Simulation summary

| formula | system | method | remark | anharmonic frequency (Morse estimate) [cm^-1] |
|---|---|---|---|---|
| α-cristobalite SiO2(101) with 4.9 single silanols per nm² | band of the O-H stretch of hydrogen-bonded OH bonded to Si (the 3rd highest in wavenumber of 4 such; one mode per cell) at the reacting site before the step Si-O-H* + HfCl4 → Si-O-HfCl3* + HCl (earlier: SiCl4 binds at O-H and loses Cl as HCl, then H2O replaces the grafted group's Cl with OH, releasing HCl (three times)), 1.6 nm² cell | r2SCAN+rVV10 | such values missed their lab check in r2SCAN+rVV10; rough for a hydrogen-bonded group | 3264 |